When RbCl (space group Fm-3m) (on the lattice of KCl) is calculated with PBEsol, the mean nearest-neighbour (NN) spacing is 3.108 Å and the mean distance d_avg of the 6 nearest atoms from the Rb site is 3.108 Å. We ran PBEsol on TaAlO4 (space group #36) (fixed ScTaO4 cell) and found that its mean nearest-neighbour (NN) spacing is 1.851 Å and its mean distance d_avg of the 7 nearest atoms from the Al site is 2.267 Å. We ran PBE on ZnNi4 (space group #166) ([0001] axis strained by -2.4%, remaining dimensions unchanged) and found that its mean nearest-neighbour (NN) spacing is 2.459 Å, its smallest first-neighbour distance of zinc is 2.502 Å and its distance from Zn to its farthest first-shell neighbor is 2.537 Å. We ran PBEsol on Cu3Au-type CdPt3 and found that its mean nearest-neighbour (NN) spacing is 2.813 Å, its unit cell dimension a is 3.977 Å and its mean distance d_avg of the 12 nearest atoms from the Cd site is 2.813 Å. When it is measured, a = 3.977 Å (α', ordered Cu3Au type). When ordered TaW0.5Mo0.5S4 (space group #8) (+3% [010]/[100] shear strain) is calculated with PBE+D3(BJ), the mean nearest-neighbour (NN) spacing is 2.419 Å, the smallest first-neighbour distance of tungsten is 2.416 Å and the distance from W to its farthest first-shell neighbor is 2.424 Å. When HfTiO4 (space group Pmmm) (+6.75% shear strain between [100] and [001]) is calculated with PBEsol, the mean nearest-neighbour (NN) spacing is 1.984 Å, the smallest first-neighbour distance of hafnium is 2.012 Å and the distance from Hf to its farthest first-shell neighbor is 2.081 Å. When Cu3Ru (space group #187) (fixed NiCu3 cell) is calculated with PBEsol, the mean nearest-neighbour (NN) spacing is 2.456 Å and the mean distance d_avg of the 12 nearest atoms from the Ru site is 2.528 Å. We ran PBEsol on MoMg2N2Br (space group #187) (fixed Mg2MoN2Cl cell) and found that its mean nearest-neighbour (NN) spacing is 2.160 Å and its mean distance d_avg of the 2 nearest atoms from the Br site is 2.432 Å.